| compound | symmetry | system | method | remark | surface energy [J m-2] |
|---|---|---|---|---|---|
| hexagonal Cu3Co2Zr3 | P-62m | (10-10) surface plane, 17.0 Å thick film | HSEsol | doubtful: it includes the strain energy of another functional's geometry | 2.3 |
| TaNbNi | Fmmm | (110) surface, 4.2 Å film | HSE06 | doubtful: it includes the strain energy of another functional's geometry | 2.6 |
| cubic InLaMgSr | F-43m | (110) surface plane, 14.0 Å thick film | r2SCAN | - | 0.7 |
| ZnIn2SnSb4 | I-42m | (100) surface, 16.0 Å film | LDA | doubtful: it includes the strain energy of another functional's geometry | 0.8 |
| orthorhombic Pb3SeTe2 | Pmmn | (010) surface plane, 12.7 Å thick film | PBEsol | - | 0.2 |
| tetragonal ordered Hf0.25Zr0.25Ti0.5N | P4mm | (110) surface plane, 6.6 Å thick film | HSE06 | doubtful: it includes the strain energy of another functional's geometry | 1.3 |
| NaFeGe2O6 | C2/c | (110) surface, 13.1 Å film | PET-OMat-S (machine-learned potential) | not the ground state | 0.6 |
| tetragonal AgCoY2 | P4/mmm | (110) surface plane, 9.5 Å thick film | MACE-MPA-0 (machine-learned potential) | - | 0.9 |
| monoclinic ordered Cd0.8Hg0.2O | C2/m | (100) surface plane, 4.8 Å thick film | r2SCAN+D3(BJ) | - | 1.7 |
| tetragonal CoYSb2 | P4/nmm | (101) surface plane, 7.8 Å thick film | HSEsol | doubtful: it includes the strain energy of another functional's geometry | 0.9 |
| monoclinic W2Ta | C2/m | (001) surface plane, 12.1 Å thick film | EAM (force field) | - | 2.7 |
| cubic BiInRh | F-43m | (110) surface plane, 20.5 Å thick film | SG4 | doubtful: it includes the strain energy of another functional's geometry | 0.9 |
| NbRhAu | I4mm | (100) surface, 8.4 Å film | r2SCAN | - | 2.4 |
| tetragonal PdRh4Ti5 | P4/mmm | (101) surface plane, 11.5 Å thick film | SOGGA | doubtful: it includes the strain energy of another functional's geometry | 2.5 |
| monoclinic Cd3O2Cl2 | P21/c | (001) surface plane, 8.9 Å thick film | LDA | - | 0.9 |
| tetragonal W2NbGe2Si4 | I4mm | (110) surface plane, 6.9 Å thick film | r2SCAN | - | 2.1 |
| ZrTiTe3 | P21/m | (010) surface, 7.6 Å film | SCAN+rVV10 | doubtful: it includes the strain energy of another functional's geometry | 0.8 |
| trigonal AlAuNiZr | P-3m1 | (11-20) surface plane, 10.6 Å thick film | EAM (force field) | - | 1.1 |
| rhombohedral CuGeAsSe | R3m | (11-20) surface plane, 3.9 Å thick film | BEEF-vdW | doubtful: it includes the strain energy of another functional's geometry | 0.4 |
| monoclinic La4GeSb | P21/m | (001) surface plane, 8.6 Å thick film | r2SCAN | - | 0.9 |
| LiMgPdSn-type SnCoFeTi | - | (110) surface plane, 6.3 Å thick film | r2SCAN | doubtful | 1.7 |
| cubic Cs2PoI6 | Fm-3m | (111) surface plane, 13.5 Å thick film | r2SCAN | - | 0.1 |
| monoclinic Mo8WTa2 | C2/m | (100) surface plane, 15.5 Å thick film | HSE06 | doubtful: it includes the strain energy of another functional's geometry | 3.6 |
| Co5Ge3 | P63/mcm | (10-11) surface, 9.3 Å film | r2SCAN+rVV10 | doubtful: it includes the strain energy of another functional's geometry | 1.8 |
| tetragonal Ni2CoTa | I-4m2 | (100) surface plane, 7.2 Å thick film | MS-PBEl | doubtful: it includes the strain energy of another functional's geometry | 3.0 |
| monoclinic Al6CuNi2Rh3 | C2/m | (001) surface plane, 18.7 Å thick film | HSE06 | doubtful: it includes the strain energy of another functional's geometry | 1.7 |
| orthorhombic BiPdCuSe3 | P212121 | (010) surface plane, 7.9 Å thick film | optB88-vdW | doubtful: it includes the strain energy of another functional's geometry | 0.6 |
| tetragonal AuPt2La2 | P4/mbm | (100) surface plane, 11.5 Å thick film | HSE06 | doubtful: it includes the strain energy of another functional's geometry | 1.1 |
| Ti3In2 | R-3m | (10-11) surface, 11.7 Å film | PBEsol | - | 1.6 |
| monoclinic Al5InAs6 | C2 | (100) surface plane, 18.3 Å thick film | LDA | doubtful: it includes the strain energy of another functional's geometry | 0.9 |
| LuAu3 | Pmmn | (100) surface, 7.4 Å film | PBEsol | - | 1.2 |
| CsAgS3 | C2/c | (010) surface, 12.9 Å film | r2SCAN+D3(BJ) | - | 0.3 |